At the PBEsol level, W2Mo2Co (Cm) shows a longitudinal acoustic velocity (polycrystalline average) of 5.459 km s⁻¹, a S-wave velocity of the polycrystalline material of 2.752 km s⁻¹ and a Debye temperature (elastic) of 375.4 K.

At the PET-OMAD-S (machine-learned potential) level, YScIrZn (F4̄3m, cubic) shows a longitudinal acoustic velocity (polycrystalline average) of 4.246 km s⁻¹, a S-wave velocity of the polycrystalline material of 1.998 km s⁻¹ and a Debye temperature (elastic) of 252.7 K.

At the PBEsol level, IrPdNi₄Ge₄Si₂ (I4mm, tetragonal) shows a longitudinal acoustic velocity (polycrystalline average) of 5.099 km s⁻¹, a S-wave velocity of the polycrystalline material of 2.440 km s⁻¹ and a Debye temperature (elastic) of 342.0 K.

At the PBEsol level, Ba₃La₃As₂PSe₃ (Cm, monoclinic) shows a longitudinal acoustic velocity (polycrystalline average) of 4.142 km s⁻¹, a S-wave velocity of the polycrystalline material of 2.368 km s⁻¹ and a Debye temperature (elastic) of 248.3 K.

At the r2SCAN level, Sc₄Pb₃Ge₅ (Cm, monoclinic) shows a longitudinal acoustic velocity (polycrystalline average) of 3.987 km s⁻¹, a S-wave velocity of the polycrystalline material of 2.209 km s⁻¹ and a Debye temperature (elastic) of 264.2 K.

At the HSE06 level, ordered Mg₀.₇₅Hg₀.₂₅Te (P4̄3m, cubic) shows a longitudinal acoustic velocity (polycrystalline average) of 3.440 km s⁻¹, a S-wave velocity of the polycrystalline material of 1.705 km s⁻¹ and a Debye temperature (elastic) of 175.8 K.

According to PBEsol, CsRbK₂Na₄Se₄ (I4mm, tetragonal) has a longitudinal acoustic velocity (polycrystalline average) of 3.300 km s⁻¹, a S-wave velocity of the polycrystalline material of 1.791 km s⁻¹ and a Debye temperature (elastic) of 191.2 K.

At the PBEsol level, Co₂NiCu (I4̄m2, tetragonal) shows a longitudinal acoustic velocity (polycrystalline average) of 6.031 km s⁻¹, a S-wave velocity of the polycrystalline material of 3.151 km s⁻¹ and a Debye temperature (elastic) of 477.5 K.

At the PBEsol level, Ru₄Pd₄SbAs₃ (P4̄3m, cubic) shows a longitudinal acoustic velocity (polycrystalline average) of 5.246 km s⁻¹, a S-wave velocity of the polycrystalline material of 2.529 km s⁻¹ and a Debye temperature (elastic) of 334.4 K.

At the PET-OMat-S (machine-learned potential) level, AlIn₇P₂Sb₆ (Pm, monoclinic) shows a longitudinal acoustic velocity (polycrystalline average) of 3.628 km s⁻¹, a S-wave velocity of the polycrystalline material of 1.956 km s⁻¹ and a Debye temperature (elastic) of 202.5 K.

According to GFN1-xTB (tight binding), Ag4CdHgBr8 (Amm2) has a longitudinal acoustic velocity (polycrystalline average) of 1.630 km s⁻¹, a S-wave velocity of the polycrystalline material of 0.801 km s⁻¹ and a Debye temperature (elastic) of 82.99 K.

According to PET-OMat-S (machine-learned potential), Ti₄MnSe₈ (F4̄3m, cubic) has a longitudinal acoustic velocity (polycrystalline average) of 3.675 km s⁻¹, a S-wave velocity of the polycrystalline material of 1.736 km s⁻¹ and a Debye temperature (elastic) of 205.0 K.